First-principles data

Hf-Pt-Pd compound HfPt3Pd4 (Immm, orthorhombic) | r²SCAN | lattice constant a: 3.941 Å | lattice constant b: 4.015 Å | lattice constant c: 15.71 Å | density: 15.88 g/cm³ | mean distance to the nearest neighbour: 2.771 Å | shortest distance between two atoms: 2.763 Å
V6Ga2C (vanadium gallium carbide) (I4/mmm, tetragonal), (101) surface, 4.4 Å thick film | r²SCAN+SOC | density of states within about 0.2 eV of the Fermi level: 1.227 states/eV per atom
ordered Sn0.5Si0.125Ge0.375 (Pmm2, orthorhombic), neutral Ge vacancy (next to 2 Ge and 2 Sn), 32 atoms per supercell, pure elements as reference | TM (remark: doubtful: it includes the strain energy of another functional's geometry) | formation energy: 0.84 eV
Ti-Ag-Cu-Al compound TiAgCuAl (P4mm, tetragonal), (110) surface, 4.0 Å thick film | TM (remark: doubtful: it includes the strain energy of another functional's geometry) | surface energy: 1.88 J/m²
Ga2GeS (110) surface (I-42d, tetragonal), 11.9 Å thick film | HSE06 | electron affinity: 3.75 eV
Cr-Fe-Co-Ga compound CrFeCoGa (F-43m, cubic) | PBEsol | bulk modulus: 223 GPa
In5GaSb6 (indium gallium antimonide) (Cm, monoclinic), Bi dopant on a Sb site (site 4 of 6), 1 in every 18 substituted | r²SCAN | lattice constant a: 15.25 Å | lattice constant b: 4.589 Å | lattice constant c: 13.03 Å | mean distance from the doped site to its 4 nearest neighbours: 2.884 Å | change in volume per atom: 0.497 %
ordered MgIn0.5Al1.5O4 (C2/m, monoclinic), neutral Al vacancy (6-fold site), 28 atoms per supercell, pure elements as reference | r²SCAN | formation energy: 12.50 eV
B11 TiAg | LDA | density of states within about 0.4 eV of the Fermi level: 0.603 states/eV per atom
Co-Pt-Pd compound Co3PtPd2 (C2/m, monoclinic), (100) surface, 5.5 Å thick film | HSE06 (remark: doubtful: the cells may be in different spin or electronic states, so their differences needn't come from the stated change) | magnetic moment: 1.17 μB per atom
Ba2AgZn3In4 (P-4m2) | r²SCAN | density of states within about 0.4 eV of the Fermi level: 0.500 states/eV per atom
A15 V3Pt (Pm-3n, cubic), W dopant on a vanadium site, 1 in every 24 substituted | MACE-MPA-0 (machine-learned potential) | substitution energy: 0.34 eV